First-principles data

Formula	Symmetry	System	Method	Remark	Result
intermetallic ScHfRhZn	P4mm, no. 99	-	PET-OMat-S (machine-learned potential)	-	formation energy -0.61 eV/atom
SrZn4Si3	P4/mmm	neutral Si-on-Zn antisite, 32-atom cell	r2SCAN+SOC	-	density of electronic states g(E) within roughly 0.4 eV on either side of the Fermi level 0.184 states/eV per atom
Ti4Ta3NbTe4	I4mm	-	TM	-	calculated band gap E_g 0.00 eV
Sn3AsTe2	-	(110) film, about 12 Å thick (on the ordered crystal's own axes), with Hf for the outermost Sn	r2SCAN	-	E_vac − E_VBM 3.86 eV
hafnium tantalum niobium oxide (Hf9Ta2NbO3)	P-3m1, no. 164	-	r2SCAN	-	atomic volume 17.4 Å³/atom
RuSbAs	P2_1/c, no. 14	-	PBEsol	-	atomic volume 18.7 Å³/atom
SrNi2As2O8	R-3	-	GW (G0W0@r2SCAN)	-	calculated widest band gap in the vicinity of the Fermi level 4.394 eV; calculated HOMO-LUMO gap 4.394 eV
ScCoTiSi2	C2/m	(010) surface, 3.9 Å film	r2SCAN+rVV10	-	surface formation energy 2.40 J m⁻²
Ir2B3	P63/mmc	-	LDA	-	density of electronic states g(E) within roughly 0.2 eV on either side of the Fermi level 0.228 states/eV per atom
BaRh2Ge2	I4/mmm	(101) surface, 7.9 Å film	PBEsol	-	surface formation energy 1.30 J m⁻²
intermetallic TiNbAu(001)	P4/nmm, no. 129	9.2 Å thick	r2SCAN	-	workfunction 4.53 eV
Mg2Pd5Al	Pbam	(100) surface, 8.1 Å film	vdW-DF2	-	workfunction 4.46 eV
Sn4Pb2S4TeSe	Cm, no. 8	-	mBJ	-	calculated band gap E_g 1.36 eV
intermetallic RuPt(110)	P4/nmm, no. 129	5.7 Å thick	r2SCAN+D3(BJ)-ATM	doubtful	density of electronic states g(E) within roughly 0.2 eV on either side of the Fermi level 1.014 states/eV per atom
barium iron ruthenium oxide (Ba3FeRuO8)	R3m, no. 160	-	r2SCAN	-	spin polarization near E_F 6.44 %; maximum local spin moment 3.091 Bohr magnetons
cesium rubidium mercury fluoride (CsRbHgF6)	P3m1, no. 156	neutral Rb self-interstitial, 27-atom host supercell	optB86b-vdW	doubtful: the average over energy may be far from the value at the Fermi level itself, and can even change the other way	density of electronic states g(E) within roughly 0.4 eV on either side of the Fermi level 0.565 states/eV per atom